SiHI2 adsorbed on Si-terminated PtSi(011) (axes b < a < c) precovered with 3.8 CH2CHCH2 per nm², 1.58 nm² surface supercell by optB88-vdW//rev-vdW-DF2 (remark: the same calculation in rev-vdW-DF2 missed its lab check on clean surfaces) -> formation energy (against HI(g), SiH4(g) and H2(g)) -2.47 eV, change in adsorption energy from the clean surface (positive if weaker) 0.25 eV
a-SiO2 (4.1 OH/nm²), trichloro(cyclopentadienyl)hafnium adsorbed on a full inhibitor layer of bis(dimethylamino)dimethylsilane (bound by SiMe2(NMe2)2 + H* → SiC4H12N* + C2H7N; 2.1 per nm²), 1.45 nm² supercell, gas pressure 10 Pa by transition-state theory on rev-vdW-DF2//r²SCAN+rVV10 (remark: not checked against measurements; one patch of a glass that a learned potential made; the slab has a lower form; with estimated vibrations) -> log10 of the equilibrium fractional coverage by the intact molecule, ignoring reactions (250 °C) -7.9
pristine NiAl (110) facet, surface Ni atom (bonded to 6 Al and 4 Ni, and to Ti of the adsorbate; 0.1 Å below the adsorbate-free surface's top heavy atom) beside reacted TiI4 (split into I3Ti (on Ni) and I (on Al and Ni)), adsorbate coverage of 1.08 per nm² by r²SCAN on r²SCAN+rVV10 geometries (remark: other products may be lower) -> Bader charge of Ni (ground state) -2.04 e, Bader charge of Ni (with the core hole, counting its charge) -1.30 e
otherwise H-saturated Si(110) surface, loss peak (mostly the symmetric Si-H stretch of SiH3 bonded to Ge) in the infrared difference spectrum (after less before, reacting groups only, field normal to the surface, 20 cm-1 line width) of the step SiH3* → SiH* + H2(g) (at two bonded surface atoms (Ge-SiH3 and Ge-H)), 1.3 nm² supercell by r²SCAN+rVV10 (remark: not checked against measurements; this method's intensities are noisy on Si and Ge, and weak ones by twofold or more; the product may have lower forms) -> infrared intensity lost (per cell, as that of one line of the same height) 30 km/mol
amorphous In-Ga-Zn oxide (In:Ga:Zn = 1:1:4), Zn atom (bonded to 3 O; to 4 O without the defect; 1.72 Å from the defect) at an O vacancy (charge 0; the missing O was bonded to 1 In and 3 Zn; nearest metals Zn at 1.5 Å, Zn at 1.7 Å, In at 1.9 Å, Zn at 2.5 Å and Zn at 3.6 Å) by r2SCAN meta-GGA (remark: such values missed their lab check; a learned potential made the glass) -> quadrupole coupling C_Q of ⁶⁷Zn 14.0 MHz, field-gradient asymmetry η 0.70
single silver adatom on a bare GaN(10-10) surface by rev-vdW-DF2 (remark: the same calculation in r2SCAN+rVV10 missed its lab check on barriers) -> hopping diffusion barrier in the easiest direction 0.303 eV, hopping diffusion barrier in the second easiest direction 0.521 eV
the gas-phase reaction B(NHtBu)3 → B(NH2)(NHtBu)2 + Me2C=CH2 by r²SCAN-D4//PBE0-D3(BJ) (remark: not checked against measurements) -> reaction enthalpy at 298 K 55.4 kJ/mol
Al3Sc thermal ALD (Sc(Me-amd)3/purge/AlCl3/purge/H2/purge) on Al3Sc(111) with mixed Al/Sc termination, doses: 10 Pa for 2 s then 100 Pa for 10 s then 100 Pa for 10 s, with 5 s purges, Me-amd: N,N'-dimethylacetamidinate by a mean-field microkinetic model on optB88-vdW//rev-vdW-DF2 (worse than guessing on published processes) (remark: this model missed its lab check; the precursor already loosens a ligand as it lands; the model has no sink for the precursor's carbon, so any that stays limits growth; saturation is unsure, as dense layers rebuild the surface; etching, with solid C favoured; that may be false, as this functional puts deposition too far uphill; the amount may depend on the film's assumed reach) -> net Al growth per cycle (400 °C) -11 atoms/nm², net Sc growth per cycle (400 °C) -3.8 atoms/nm²
polar orthorhombic ZrO2 (space group 29) with cation-site Dy at 6.25% and compensating O vacancies on 1.56% of the O sublattice, zero external stress, one Zr30Dy2O63 SQS supercell, one domain, index 1 for the long axis and 3 for the polar axis, pointing along P relative to fluorite by HSE06 hybrid DFT (remark: not checked against measurements) -> piezoelectric constant e33 -1.24 C/m², piezoelectric constant e31 -1.62 C/m², piezoelectric constant e32 -1.67 C/m², piezoelectric constant e15 -0.26 C/m², piezoelectric constant e24 0.62 C/m²
wurtzite GaN with Zn on 25% of the cation sites and Ti on 25% of the cation sites, stress-free, one quasi-random Ga24Zn12Ti12N48 cell by r2SCAN meta-GGA (remark: not checked against measurements) -> static permittivity perpendicular to c (at fixed strain) 12.13, static permittivity along c (at fixed strain) 13.91
a-Al2O3 (7.2 OH/nm²), reaction Mo(CO)6 → Mo(CO)5* + CO at a full inhibitor layer of 1,2,4-triazole (bound by triazole + OH* → C2H2N3* + H2O; 2.7 per nm²), 1.11 nm² surface unit cell by optB88-vdW//r²SCAN+rVV10 (remark: not checked against measurements; one patch of a glass that a learned potential made; the slab has a lower form) -> transition-state energy (relative to the separated reactants) 0.51 eV, activation barrier (from the adsorbed state) 1.46 eV, reaction energy (from the separated reactants to the adsorbed products) 0.09 eV, reaction energy (from the separated reactants to the separated products) 0.44 eV
Al(C2H5)I2 adsorbed on Al-terminated Al3Ti(110) by rev-vdW-DF2 -> zero-point energy change on adsorption 0 eV, net Bader charge on the adsorbate -1.04 e, work function change on adsorption (one adsorbate per 1.4 nm²) 0.31 eV, highest harmonic wavenumber of the adsorbate 2969 cm-1
CoSi(100), Co/Si-terminated: cyclo[CH(SiCl)CHCHCHCH]* → cyclo[CH(Si)CHCHCHCH]* + Cl* by r²SCAN+rVV10//rev-vdW-DF2 (remark: not checked against measurements; the slab's lower magnetic state isn't used) -> reaction energy (each species adsorbed separately) 0.25 eV
I-covered Mo3Si(110) surface with Si termination (atomic I adlayer), 1.35 nm² surface supercell by r²SCAN+rVV10//rev-vdW-DF2 (remark: not checked against measurements; lies above a mixture of thinner and denser layers in rev-vdW-DF2) -> mean formation energy per adsorbate (2.2 per nm², against I2(g)) -1.53 eV, mean formation energy per adsorbate (3.0 per nm², against I2(g)) -1.54 eV, mean formation energy per adsorbate (3.7 per nm², against I2(g)) -1.57 eV
Pd5GaP (P4/mmm), r2SCAN structure by r²SCAN + Boltzmann transport with a constant mean free path (remark: this method missed its lab check; the lattice has imaginary phonons at 295 K in one or more functionals; the mean Hall coefficient's sign depends on the scattering that is assumed; the bands' parts of the mean Hall coefficient nearly cancel, so unequal scattering could change even its sign) -> ordinary weak-field Hall coefficient at 295 K (negative if electron-like) (field along a) -3.36 ×10⁻¹⁰ m³/C, ordinary weak-field Hall coefficient at 295 K (negative if electron-like) (field along c) -1.39 ×10⁻¹⁰ m³/C, ordinary weak-field Hall coefficient at 295 K (negative if electron-like) (averaged over directions) -2.70 ×10⁻¹⁰ m³/C
rutile TiO2/SnO2 (101) superlattice, repeated bilayer of 1 and 1 cation planes, free of stress, Pc, expressed in the ideal rutile basis by DFT-LDA (remark: not checked against measurements; undoped rutile TiO2 comes out much too soft) -> mean polar displacement of Ti along a 0.099 Å, mean polar displacement of Ti along b 0.000 Å, mean polar displacement of Ti along c 0.047 Å